Calculated properties

Calculations on GaAl2N3 (gallium aluminum nitride) in #71 ((010) in-plane biaxial strain of -0.75%) with r²SCAN yield a longest distance from Ga to its first shell of neighbours of 2.073 Å and a strain normal to the (010) plane of 0.666 %.